{"formula": "bare Mo(110) slab", "case": "H2 adsorbed on a full inhibitor layer of acetylacetone (enol) (bound by Hacac → C5H7O2* + ½ H2; 3.3 per nm²), 10 Pa gas pressure, 1.54 nm² cell", "xc": "transition-state theory on optB88-vdW//r2SCAN+rVV10", "remark": "r2SCAN+rVV10 missed its lab check on layers' densities and losses", "lg θeq for molecular adsorption at 250 °C, with no reactions considered": -6.7}
{"formula": "amorphous SiO2 with 4.1 Si-CH3 per nm²", "case": "band of the symmetric C-H stretch of CH3 bonded to Si (6 modes per cell), cell area 1.5 nm²", "xc": "PBEsol", "remark": "not checked against measurements; one small patch, and a learned potential made the glass", "IR intensity per cell with the field normal to the surface [km/mol]": 4.3}
{"formula": "amorphous InGaZnO₄ cooled from the melt at 270 K/ps", "case": "Zn atom (bonded to 4 O; 2.84 Å from the defect) at interstitial H (charge -1; as a hydroxyl; nearest metals In at 2.5 Å, In at 2.5 Å, In at 2.8 Å, Zn at 2.8 Å and In at 3.0 Å)", "xc": "r2SCAN", "remark": "not checked against measurements; a learned potential made the glass; metals trap two of the electrons, and in HSE06 such forms are almost never as stable as charge +1; without the cell's charged background, about 0.2 eV higher per unit of positive charge; with the core hole its sign may differ", "initial-state Zn 1s core-level binding energy shift relative to the Zn average in the defect-free film [eV]": 0.20, "ΔEB(Zn 1s, initial state) with respect to the same site in the defect-free cell [eV]": 0.20}
{"formula": "Ru", "sg": "P6₃/mmc, hexagonal", "case": "interstitial B atom at a prismatic edge dislocation with b = 1/3⟨11-20⟩, 1/3⟨11-20⟩(1-100) slip system, line direction ξ = [0001], 1 defect per 8.5 Å of line length", "xc": "r2SCAN on PBEsol geometries", "remark": "this method missed its lab check in other metals", "defect–dislocation binding energy, positive for attraction [eV]": 2.10}
{"formula": "a-InGaO (In:Ga = 1:1)", "case": "O atom (bonded to 2 In and 1 Ga; 2.03 Å from the defect) at interstitial H (charge +1; as a hydroxyl; nearest metals In at 2.7 Å, In at 2.7 Å, In at 2.9 Å, Ga at 2.9 Å and In at 3.0 Å)", "xc": "r2SCAN", "remark": "not checked against measurements; a learned potential made the glass; without the cell's charged background, about 0.2 eV higher per unit of positive charge; with the core hole its sign may differ", "initial-state O 1s core-level binding energy shift relative to the O average in the defect-free film [eV]": -0.24, "ΔEB(O 1s, initial state) with respect to the same site in the defect-free cell [eV]": 0.20}
{"formula": "β-Si₃N₄", "sg": "P6₃/m, hexagonal", "case": "platinum interstitial defect, μ_tot(q = +1) = 1 μB, μ_tot(q = 0) = 0 μB", "xc": "r2SCAN + one-dimensional multiphonon theory with HSE06 coupling", "remark": "the carrier changes its orbital on the way; one vibration describes it poorly; from an extrapolated curve; other routes probably dominate; depends on where the coupling is taken; such values missed their lab check badly, and real capture can be far faster", "hole capture cross section by direct multiphonon emission at 300 K for the defect in charge state 0 [cm²]": 1.7e-17}
{"formula": "*CHCHCHCHC + *O → *CCHCHCHC + *OH on Rh(111)", "xc": "rev-vdW-DF2", "remark": "not checked against measurements", "reaction energy for separately adsorbed reactants and products [eV]": 0.06}
{"formula": "process HCl + InCl₂(AsH₂)(H₂O) → AsH₃ + InCl₃(H₂O) in the aqueous phase", "case": "1 M undissociated species in pure water, implicit solvent only", "xc": "DLPNO-CCSD(T)/CBS//B3LYP-D4 plus ωB97M-V/SMD solvation", "remark": "checked against only a few measurements", "G(products) − G(reactants) at 25 °C [kJ mol⁻¹]": -31.8}